DFT results

pseudomorphic Si0.5Ge0.5 on Si(001), Ge atom (bonded to 3 Si at 2.40 to 2.47 Å; 2.1 Å from the defect's centre; 2.0 Å into the Si0.5Ge0.5 from the interface) at a Si vacancy (charge -1; spin moment 1 μB; 0.7 Å into the Si0.5Ge0.5 from the interface) in a stack
functional: HSE06 ΔSCF
remark: atoms' shifts narrowly missed their lab check; one small model of the interface; the mean of any spin-split line; includes a move of the unpaired electrons, which photoemission may not show
core-level Ge 2p binding-energy shift (relative to the same atom without the defect): -0.84 eV

clean Mo(110) surface, band of the symmetric Mo-Cl stretch of Cl bonded to three Mo (mixed with the symmetric W-Cl stretch of Cl bonded to Mo and W; one mode per cell) at the reacting site after the step WCl5 → WCl4* + Cl*, 1.1 nm² surface cell
functional: GGA-PBEsol
remark: not checked against measurements; the product may have lower forms
infrared intensity (per cell, field normal to the surface): 1.8 km/mol

zircon-type HfSiO₄, gadolinium replacing silicon
functional: r²SCAN
distance from the Gd atom to its nearest neighbour, O (charge +3): 2.03 Å
displacement of the Gd atom from the lattice site (charge +3): 1.54 Å
distance from the Gd atom to its nearest neighbour, O (charge +2): 2.05 Å
displacement of the Gd atom from the lattice site (charge +2): 1.36 Å
distance from the Gd atom to its nearest neighbour, O (charge +1): 2.04 Å
displacement of the Gd atom from the lattice site (charge +1): 0.69 Å

TaSi2 (P6222), C40 structure, in tension along [0001], other stresses relaxed
functional: r²SCAN
remark: past the first instability in r2SCAN
volume change (at 17.5% tensile strain): 11.4 %
volume change (at 20% tensile strain): 13.0 %
volume change (at 22.5% tensile strain): 14.6 %
volume change (at 25% tensile strain): 16.4 %

bare m-ZrO₂(-111) surface, ordered monolayer of the carboxylic acid C13H10O2 (R-COOH → RCOO* + H*, R = biphenyl-4-yl, H* on a surface anion), 4.51 molecules/nm², 2 per cell
functional: BEEF-vdW on rev-vdW-DF2 geometries
remark: this kind of calculation missed its lab check; such changes were mostly too negative
change in work function on coating (the step in the vacuum level, with no band bending): -1.87 eV

hexagonal GeO₂, pair made of hafnium replacing germanium and nitrogen replacing oxygen, charge +1, spin 1, about C1 symmetry, nucleus: O with 1 Ge at 1.73 Å and 1 Hf at 1.90 Å, 2.88 Å from the atom with the most spin
functional: HSE
isotropic ¹⁷O hyperfine coupling a: -1.09 MHz
axial ¹⁷O hyperfine coupling b (A∥ = a + 2b): -1.38 MHz
quadrupole coupling eQVzz/h of ¹⁷O: -4.80 MHz
field-gradient asymmetry η: 0.25
net spin on the atom (in its Voronoi cell): 0.014 electrons
net p spin on the atom (in its PAW sphere): 0.013 electrons

monoclinic HfO₂, silver interstitial, charge +2, spin 1/2, about Ci symmetry, nucleus: O with 3 Hf at 2.02 to 2.13 Å, 4.68 Å from the atom with the most spin, mean of 2 alike
functional: HSE
principal ¹⁷O hyperfine value (smallest in size): -0.37 MHz
principal ¹⁷O hyperfine value (middle in size): -0.49 MHz
principal ¹⁷O hyperfine value (largest in size): -3.71 MHz
core-polarization part of the isotropic ¹⁷O hyperfine coupling: 0.86 MHz

amorphous In-Ga oxide (In:Ga = 1:2), O atom (bonded to 1 In and 2 Ga; 3.48 Å from the defect) at interstitial H (charge -1; as a hydroxyl; nearest metals Ga at 2.4 Å, Ga at 2.4 Å, Ga at 2.5 Å, Ga at 2.7 Å and In at 2.9 Å)
functional: r²SCAN
remark: not checked against measurements; a learned potential made the glass; metals trap two of the electrons, and in HSE06 such forms are almost never as stable as charge +1; includes a lasting rearrangement of the glass; without the cell's charged background, about 0.2 eV higher per unit of positive charge; with the core hole its sign may differ
initial-state O 1s binding-energy shift (relative to its element's mean in the defect-free film): 0.22 eV
initial-state O 1s binding-energy shift (relative to the same atom without the defect): 0.32 eV

bare α-quartz SiO2(0001), closed by siloxane bridges, etch step (*O)2SiF2 + HF(g) + NH3(g) → (*O)SiF3 + *OH + NH3(g) (HF breaking the Si-O back bond, with NH3 as the proton's relay; once the site has reacted with 2 HF), 1.44 nm² cell
functional: r²SCAN+rVV10
remark: the saddle covers only a later part of the step
Si-F distance at the transition state (a bond that the reaction forms): 1.58 Å
N-H distance at the transition state (a bond that the reaction forms): 1.01 Å
O-H distance at the transition state (a bond that the reaction forms): 1.10 Å
F-H distance at the transition state (a bond that the reaction breaks): 2.44 Å
N-H distance at the transition state (a bond that the reaction breaks): 1.42 Å
Si-O distance at the transition state (a bond that the reaction breaks): 2.35 Å

Si(100)-(2×1), with one H on each dimer atom, after adsorbing 5.1 HF per nm², 1.18 nm² cell
functional: r²SCAN+rVV10
remark: a rebuilt layer, which a real surface needn't reach; from a provisional projection
mean ICOHP of the intact back bonds to Si before the modification (lifted surface Si bonded to 3 F of the added atoms): -5.06 eV
mean ICOHP of the intact back bonds to Si after the modification (lifted surface Si bonded to 3 F of the added atoms): -6.19 eV

amorphous In-Ga mixed oxide with a molar In-to-Ga ratio of 3:1, O atom (bonded to 3 In and 1 Ga; 2.69 Å from the defect) at an O vacancy holding two H (charge +2; as one H on metal and a hydroxyl; the missing O was bonded to 3 In and 1 Ga; nearest metals In at 2.1 Å, Ga at 2.2 Å, In at 2.2 Å, In at 2.5 Å and In at 3.4 Å)
functional: r²SCAN
remark: such values missed their lab check; a learned potential made the glass
quadrupole coupling C_Q of ¹⁷O: 1.84 MHz
field-gradient asymmetry η: 0.20

β-Si3N4(0001) with 6.0 NH2 and 6.0 NH per nm², etch step (*N)2(*NH)Hf(NH2) + HF(g) → (*N)2(*NH)HfF + NH3(g) (HF replacing NH2; Hf in place of the reacting Si atom; the site also has a dative bond to *NH), 1.50 nm² cell
functional: HSE06-D3(BJ)//r²SCAN+rVV10
remark: r2SCAN+rVV10 missed its lab check on barriers; a higher saddle may lie on the way; the saddle covers only a later part of the step; the saddle may be that of another motion
activation barrier (from the start of the path): 0.20 eV
transition-state energy (relative to the separated reactants): -1.53 eV
overall barrier (largest rise from any state to a later one, desorption included): 0.47 eV

solid Y(C10H10F7O2)3(bipy) (C10H10F7O2 has SMILES CC(C)(C)C(=O)C=C([O-])C(F)(F)C(F)(F)C(F)(F)F), molecular crystal, P21/c symmetry, primitive-cell Z = 4, hypothetical structure with the Dy analogue as template
functional: rev-vdW-DF2
mean Y-O bond length: 2.320 Å
mean Y-N bond length: 2.530 Å
shortest intermolecular F-C contact: 2.99 Å
shortest intermolecular H-H contact: 2.17 Å
shortest intermolecular F-H contact: 2.46 Å

intermetallic OsAl (Pm-3m, no. 221), substrate-free layer, 1.91 nm thick, parallel to the (110) plane, 9-layer slab
functional: r²SCAN
remark: this method missed its lab check on elements' work functions
work function: 4.89 eV

otherwise clean (110)-oriented InAs surface, reaction Cl* + H* → HCl(g) (recombinative desorption) at two bonded surface atoms (In-Cl and As-H), 1.57 nm² supercell
functional: ωB97M-V//r²SCAN+rVV10
remark: r2SCAN+rVV10 missed its lab check on barriers
activation barrier: 1.52 eV
reverse barrier (from the adsorbed products): 0.60 eV

4H-SiC, pair made of aluminum replacing silicon and magnesium replacing silicon, 4H polytype, charge -1, spin 1, on the hexagonal site of Si and the quasi-cubic site of Si, about Cs symmetry, nucleus: Si with 4 C at 1.82 to 1.90 Å, 1.82 Å from the atom with the most spin, mean of 2 alike
functional: DD-PBE0 on HSE06 geometries
remark: the isotropic part lacks core polarization
isotropic ²⁹Si hyperfine coupling a: 13.1 MHz
axial ²⁹Si hyperfine coupling b (A∥ = a + 2b): 0.25 MHz